First-principles data

| formula | space group | case | functional | lattice strain perpendicular to the (0001) planes [%] |
|---|---|---|---|---|
| Zn7Se2Te5 | R3m | -0.8% biaxial strain in the (0001) plane | PBE | 0.476 |
| ScZnAlO4 | R3m | +2% biaxial strain in the (0001) plane | PBEsol | -1.741 |
| four-layer hexagonal BaRuO$_{3}$ | - | biaxial ε$_{∥}$ = -1.5%, (0001) plane | PBEsol | 0.947 |
| AlBN2 | P3m1 | -3% biaxial strain in the (0001) plane | r²SCAN | 0.756 |
| La$_{2}$O$_{3}$ | P6/mmm, hexagonal | biaxial ε$_{∥}$ = -1%, (0001) plane | PBEsol | 0.413 |
| Ga2TeSe | R3m | -2% biaxial strain in the (0001) plane | PBE+D3(BJ) | 1.398 |
| PtAuIn$_{4}$ | R$\bar{3}$m, rhombohedral | biaxial ε$_{∥}$ = +0.75%, (0001) plane | PBEsol | -0.850 |
| WSTe | P$\bar{3}$m1, trigonal | biaxial ε$_{∥}$ = -2.25%, (0001) plane | PBE+D3(BJ) | 0.899 |